Calculated properties

crystal; symmetry; system; method; remark; substitution energy E_sub [eV]
ScAlCl6; R-3, #148; Ti substitutional on Al (Ti_Al), on 1 of 4 sublattice sites; PW91; doubtful: it includes the strain energy of another functional's geometry; -0.55